Relaxed structures from a DFT study of a free-standing 2.31 nm thick (111) film of TiAl (P4/mmm); indices of the four-atom cell, 10 atomic layers

They can include metastable forms, forms that only their symmetry keeps from distorting, and reference structures, such as a clean host or a free molecule. Many lattices were held, and may come from another functional.

A film (10 Al and 10 Ti atoms), relaxed in PBEsol:
20
Lattice="2.8119 0 0 0 4.9412 0 0 0 35.8" pbc="T T F"
Al 0 2.081 7.512
Ti 1.406 4.539 7.65
Ti 1.406 1.156 9.87
Al 0 3.627 9.853
Ti 1.406 2.752 12.149
Al 0 0.28 12.16
Al 0 1.871 14.449
Ti 1.406 4.333 14.458
Ti 1.406 1.011 16.748
Al 0 3.478 16.753
Al 0 0.145 19.047
Ti 1.406 2.612 19.052
Ti 1.406 4.231 21.342
Al 0 1.751 21.351
Al 0 3.342 23.64
Ti 1.406 0.871 23.651
Ti 1.406 2.466 25.93
Al 0 4.937 25.947
Ti 1.406 4.025 28.15
Al 0 1.542 28.288

A film (10 Al and 10 Ti atoms), relaxed in r2SCAN:
20
Lattice="2.8119 0 0 0 4.9412 0 0 0 35.8" pbc="T T F"
Al 0 2.075 7.453
Ti 1.406 4.533 7.561
Ti 1.406 1.162 9.822
Al 0 3.633 9.798
Al 0 0.29 12.126
Ti 1.406 2.763 12.112
Al 0 1.88 14.428
Ti 1.406 4.342 14.435
Ti 1.406 1.014 16.741
Al 0 3.481 16.746
Al 0 0.141 19.054
Ti 1.406 2.609 19.059
Al 0 1.743 21.372
Ti 1.406 4.222 21.365
Ti 1.406 0.859 23.688
Al 0 3.332 23.674
Ti 1.406 2.46 25.978
Al 0 4.931 26.002
Ti 1.406 4.031 28.239
Al 0 1.547 28.347

A film (10 Al and 10 Ti atoms, net moment 3.1 μB), relaxed in r2SCAN:
20
Lattice="2.8119 0 0 0 4.9412 0 0 0 35.8" pbc="T T F"
Al 0 2.114 7.418
Ti 1.406 4.562 7.575
Ti 1.406 1.129 9.81
Al 0 3.608 9.799
Al 0 0.282 12.125
Ti 1.406 2.756 12.117
Al 0 1.879 14.431
Ti 1.406 4.342 14.434
Ti 1.406 1.012 16.743
Al 0 3.482 16.746
Al 0 0.14 19.054
Ti 1.406 2.611 19.057
Al 0 1.744 21.369
Ti 1.406 4.221 21.366
Ti 1.406 0.867 23.683
Al 0 3.34 23.675
Al 0 0.014 26.001
Ti 1.406 2.493 25.99
Ti 1.406 4.002 28.226
Al 0 1.508 28.382
